{"formula": "a shorted capacitor of polar (Pca21) Hf0.5Zr0.5O2 (111) between Ru(0001) electrodes", "case": "6 cation planes thick, ordered alloy, hcp Ru strained to fit the film, abrupt single-domain model, polarization counted from cubic fluorite, with 1/2 O removed and 1/2 F added for each outermost cation at its top interface, polarized away from the top interface, at the interface that the polarization points toward", "xc": "r2SCAN+rVV10", "remark": "not checked against measurements", "areal number density of film Hf to electrode Ru contacts [per nm²]": 13.3, "shortest Hf(film)–Ru(electrode) distance [Å]": 2.97, "average length of interfacial contacts between Hf atoms of the film and Ru atoms of the electrode [Å]": 3.28}
{"formula": "transition state of the gas-phase ligand exchange Ir(acac)(CO)2 + AlH3 → IrH(CO)2 + AlH2(acac)", "case": "singlet path, step 2 of 2; acac: acetylacetonate", "xc": "ωB97X-D3(BJ)", "magnitude of ν_imag [1/cm]": 79, "additional inter-reactant Ir–Al bond distance [Å]": 2.57, "Mayer bond order of the additional Ir–Al bond between the two reactants": 0.52, "Hirshfeld charge of the first reactant fragment [e]": 0.12}
{"formula": "•C≡Si3 defect near the interface of SiO2 on polar-face 4H-SiC in model 4", "case": "0.8 Å into the 4H-SiC from interface 2, the C face, (000-1), of 4H-SiC against SiO2, total charge 0, reaction: C• + H2 → C-H + H", "xc": "r2SCAN+rVV10", "remark": "one path at one site in one model; the products have a lower arrangement; the same calculation in HSE06 missed its lab check", "energy of the reaction-path end point relative to the neutral dangling bond and H2 at infinite separation [eV]": 0.44}
{"formula": "the reaction CH2CHNH2* → CH2CHNH* + H* on Al/Ni-terminated NiAl(110)", "xc": "optB88-vdW//rev-vdW-DF2", "remark": "not checked against measurements", "reaction energy at infinite separation of the adsorbed species [eV]": -0.14}
{"formula": "O-precovered Ru(0001) (0.25 ML, hcp sites, 2×2)", "case": "surface Ru atom (bonded to H and 9 Ru, and to C of the adsorbate; 1.2 Å below the adsorbate-free surface's top heavy atom) beside intact adsorbed CH3, coverage 0.99 per nm²", "xc": "r2SCAN ΔSCF on r2SCAN+rVV10 geometries", "ruthenium 3d5/2 electron binding energy below the Fermi level after calibration against a single experimental peak [eV]": 279.63, "Ru 3d5/2 binding energy shift relative to the substrate peak [eV]": -0.37, "Ru 3d5/2 initial-state shift vs. the substrate line [eV]": -0.32, "final-state component of the Ru 3d5/2 CLS (referenced to the substrate line) [eV]": -0.05}
{"formula": "amorphous AlN", "case": "one Ar atom, at one cell's lowest site, centred 2.49 Å from the nearest atom of the undisturbed glass, closest contact Ar to Al 2.58 Å", "xc": "r2SCAN on r2SCAN+rVV10 geometries", "remark": "not checked against measurements; a learned potential made the glass", "ΔE_sol (free gas → dissolved state, negative if exothermic) [eV]": 1.93}
{"formula": "cyclo[CCCH2CHCCCH2CH]_ad → CCH2CHCCCH2CHC_ad on the (111) surface of Ir", "xc": "rev-vdW-DF2", "remark": "this method missed its lab check", "forward activation barrier from the adsorbed reactant [eV]": 1.26}
{"formula": "amorphous SiO2 surface bearing 4.1 OH groups per nm²", "case": "reaction OH* + imidazole → N2C3H3* + H2O, 1.45 nm² cell", "xc": "rev-vdW-DF2//r2SCAN+rVV10", "remark": "r2SCAN+rVV10 missed its lab check on barriers; one patch of a glass that a learned potential made; the reference surface relaxed to a lower form; the slab has a lower form", "E_TS − E(separated reactants) [eV]": 0.78}
{"formula": "InGaZnO4 in the amorphous state", "case": "O atom (bonded to 2 In and 1 Zn; to 3 In and 1 Zn without the defect; 3.54 Å from the defect) at interstitial H (charge +1; as a hydroxyl; nearest metals Zn at 2.4 Å, Ga at 2.5 Å, In at 2.8 Å, In at 2.9 Å and Zn at 2.9 Å)", "xc": "r2SCAN", "remark": "not checked against measurements; a learned potential made the glass; includes a lasting rearrangement of the glass; without the cell's charged background, about 0.2 eV higher per unit of positive charge; with the core hole its sign may differ", "initial-state O 1s binding energy relative to the average for oxygen in the defect-free film [eV]": -0.37, "initial-state ΔBE(O 1s) vs. the same atom without the defect [eV]": 0.03}
{"formula": "gaseous SnCl(NH2)2", "case": "name: diamidochlorotin", "xc": "ωB97X-D3(BJ)", "zero-point vibrational energy (ZPVE) [eV]": 1.394, "harmonic wavenumber of the lowest-frequency vibration [1/cm]": 69, "largest harmonic wavenumber [1/cm]": 3638}
{"formula": "polar orthorhombic (Pca21) ZrO2 with In on 6.25% of the cation sites and compensating vacancies on 1.56% of the O sites", "case": "stress-free, one quasi-random Zr30In2O63 cell", "xc": "r2SCAN", "one third of the trace of the static dielectric tensor at fixed strain": 25.4, "long-axis (a) static dielectric constant, strain-clamped": 21.3, "static dielectric constant along b at fixed strain": 26.9, "static k value along the polar c axis at fixed strain": 28.2}
{"formula": "O-site F in amorphous Ga-Zn mixed oxide ([Ga]:[Zn] = 1:5)", "case": "at an O site originally bonded to Ga at 1.81 Å, Zn at 1.86 Å, Zn at 1.92 Å, Fermi level at the conduction band minimum, against ½F2 and ½O2", "xc": "HISS", "remark": "a learned potential made the glass; not checked against measurements; one site in one model", "energy of formation for charge state +1 [eV]": -0.33}